Computed values

* CuIrS2 in R-3m, (11-20) surface, 10.7 Å film: HSE12s calculated band gap 1.21 eV
* MnFe2Ni(11-20) surface in P3m1, film thickness 4.9 Å: HSE12s calculated band gap 0.00 eV
* Sr2Ga3(100) surface in Fdd2, film thickness 7.8 Å: HSE06 hybrid DFT calculated band gap 0.00 eV
* ScSbSe(110) surface in P4/nmm, film thickness 10.7 Å: HSE06 hybrid DFT calculated band gap 0.00 eV